First-principles data

formula, symmetry, case, theory, remark, result
monoclinic AuInSe2, C2, -, DFT-PBEsol, -, computed bandgap energy 0.86 eV
monoclinic SbS2, C2/m, -, SCAN+rVV10, -, volume per atom 23.2 Å^3/atom
hexagonal ScS, P63/mmc, -, hybrid DFT (HSE06), -, lowest zone-centre optic mode frequency (negative when imaginary) 213.7 cm-1
FePt2Ni, P4/mmm, -, DFT (r2SCAN), -, electronic density of states near the Fermi level (within about 0.2 eV) 0.563 states/eV per atom; average v_F 4.503 10⁵ m/s; spin polarization near the Fermi level -55.43 %; maximum local spin moment 3.497 Bohr magnetons
orthorhombic Y2PtP, Amm2, with the lattice vectors of Ca2PtP, hybrid DFT (HSE06), -, electronic density of states near the Fermi level (within about 0.2 eV) 0.381 states/eV per atom; average v_F 4.121 10⁵ m/s
LaAlGa2, P-3m1, -, hybrid DFT (HSE06), -, formation enthalpy -0.55 eV/atom
monoclinic TlHfS2Cl, P21/m, +3% [010] uniaxial strain, HISS, -, computed bandgap energy 2.56 eV
rhombohedral Li4CaN2, R-3m, -, PET-OMat-S (machine-learned potential), -, formation enthalpy -0.34 eV/atom
tetragonal Be2SnPbSb4, I-4, -, DFT-PBEsol, -, volume per atom 28.1 Å^3/atom
MgCd4S2Se3, R3m, -, DFT (r2SCAN), -, lowest zone-centre optic mode frequency (negative when imaginary) 25.46 cm-1; mean κ_lat (T = 300 K) 6.082 W/mK; κ_L perpendicular to c at 300 K 6.688 W/mK; average lattice thermal conductivity of the isotopically pure crystal at 300 K 6.217 W/mK
tetragonal CsSrH2F, P4/mmm, -, DFT (r2SCAN), -, volume per atom 22.4 Å^3/atom
Pt4Mg3In5, P-43m, -, DFT (r2SCAN), -, volume per atom 21.3 Å^3/atom
orthorhombic ordered Mo1.5W0.5N, Pmm2, +2% [001] uniaxial strain, hybrid DFT (HSE06), -, lowest zone-centre optic mode frequency (negative when imaginary) 131.5 cm-1
monoclinic ZrTaSe4, C2/m, -, HSE06+D3(BJ), -, computed bandgap energy 0.00 eV
tetragonal HfNi2Si2, I4/mmm, pressurized to 15 GPa, DFT-PBEsol, without LO-TO splitting, highest optical phonon frequency at Γ 583 cm-1
monoclinic HfZrS2Se2, Cm, +3% [010] uniaxial strain, optB88-vdW, -, lowest zone-centre optic mode frequency (negative when imaginary) 60.21 cm-1
orthorhombic NiAl3, Pmmm, -, SCAN, -, electronic density of states near the Fermi level (within about 0.2 eV) 0.366 states/eV per atom
K2MgSnS4, I-42m, -, DFT (r2SCAN), -, effective mass of electrons 0.44 m_e
orthorhombic ZnGeO3, Amm2, -, r2SCAN+D3(BJ)-ATM, -, volume per atom 14.1 Å^3/atom
Ca4PtPd, C2/m, -, DFT (r2SCAN), -, formation enthalpy -0.54 eV/atom
In2Al4N3As3, P3m1, -, r2SCAN-L, -, formation enthalpy -0.41 eV/atom
double perovskite Sr2AlTaO6, Fm-3m, +1% biaxial strain in the (110) plane, PET-OMat-S+D3(BJ) (machine-learned potential), -, volume per atom 12.1 Å^3/atom
trigonal Mg2CdO3, P-3m1, -, DFT (r2SCAN), -, volume per atom 10.5 Å^3/atom
tetragonal AgCuMgSiTe4, I-4, with the lattice vectors of AgCuCdSiTe4, DFT-PBEsol, without LO-TO splitting, highest optical phonon frequency at Γ 346 cm-1